H/Si(100)-(2×1) at 1 ML coverage (one H on each dimerized Si), band of the antisymmetric Mo-Cl stretch of Cl bonded to Mo (the lower in wavenumber of 2 such; one mode per cell) at the reacting site after the step Si-H* + MoCl5 → Si-MoCl4* + HCl, 1.2 nm² cell
functional: DFT (PBEsol)
remark: the product may have lower forms
ω_harm: 365 1/cm

amorphous SiO2 with 4.1 OH/nm², band of the antisymmetric Si-O stretch of O bonded to two Si (the higher in wavenumber of 2 such; one mode per cell) at the reacting site after the step O-H* + O-SiH3* → (O)2SiH2* + H2 (earlier: SiH3(NiPr2) binds at O-H and loses NiPr2 as HNiPr2), 1.5 nm² cell
functional: DFT (PBEsol)
remark: such values missed their lab check in r2SCAN+rVV10; one small patch, and a learned potential made the glass; the product may have lower forms
ω_harm: 1057 1/cm

β-Si3N4 [P63/m], C on Si's site next to O on N's site, charge -1, C1 symmetry, local vibrational mode: the 2nd highest of 2, mainly a stretch of Si-C, in a phonon gap
functional: DFT (r2SCAN)
remark: its lab check passed, but had no case like this; may lie within the host's longitudinal optical band
harmonic vibrational wavenumber: 758 1/cm
harmonic frequency with ¹³C substituted for ¹²C at the defect C atom: 753 1/cm

hydroxylated monoclinic HfO2(-111) slab carrying 2.3 bridging and 2.3 terminal OH groups per square nanometer, band of the twist of CH2 bonded to C and S (mixed with the rock of CH3 bonded to C; wag of CH2 bonded to C and S; one mode per cell) at the reacting site after the step OH* + EtSH → SEt* + H2O, 1.3 nm² cell
functional: rev-vdW-DF2
remark: such values missed their lab check in r2SCAN+rVV10; the product may have lower forms
ω_harm: 1218 1/cm